According to DFT (r2SCAN), Zn5Pd2Sr5 (#12) has an E_f of -0.35 eV atom⁻¹.
At the DFT (r2SCAN) level, ZrScCSe (#164) shows a scandium 3d occupation number per atom of 1.7, a centroid of the occupied Sc 3d PDOS (E_F = 0) of -3.05 eV, a zirconium 4d occupation number per atom of 2.9, a centroid of the occupied Zr 4d PDOS (E_F = 0) of -3.41 eV, a carbon 2p occupation number per atom of 3.4 and a centroid of the occupied C 2p PDOS (E_F = 0) of -2.78 eV.
At the DFT (r2SCAN) level, Mo3InS3 (#176) shows a density ρ of 5.69 g/cc.
According to DFT (r2SCAN), Mg2In3Ga2 (P-1) has a rigidity modulus of 16.1 GPa, an elastic modulus (E) of 43.6 GPa, a Poisson ratio of 0.35, a density ρ of 5.61 g/cc, a bulk modulus under hydrostatic loading of 48.1 GPa and an elastic anisotropy (universal index) of 1.6.
At the DFT (r2SCAN) level, Rh2LaGeSb (#129) shows an unscreened free-carrier plasma energy ħω_p of 3.59 eV, an unscreened plasma energy (minimum over polarisation directions) of 1.93 eV, a lowest-energy plasmon of 15.65 eV, a LSPR quality factor −ε′/ε″ (λ = 633 nm) of 0.04, an α_s (opaque sample) of 46 % and a daylight transmittance of a 10 nm film of 37 %.
At the DFT (r2SCAN) level, Ca2AgCoN2 (Pmmm) shows a mean atomic volume of 16.1 Å³/atom.
According to DFT (r2SCAN), Pd2Ni7As2 (#2) has a nickel 3d occupation number per atom of 8.9, a centroid of the occupied Ni 3d PDOS (E_F = 0) of -1.90 eV, a palladium 4d occupation number per atom of 9.3, a centroid of the occupied Pd 4d PDOS (E_F = 0) of -3.29 eV, an arsenic 4s occupation number per atom of 1.6 and a centroid of the occupied As 4s PDOS (E_F = 0) of -12.79 eV.
At the DFT (r2SCAN) level, Ni2IrTe4 (C2/m) shows an average QTAIM charge of Ni of 0.13 e, an average QTAIM charge of Ir of -0.42 e and an average QTAIM charge of Te of 0.04 e.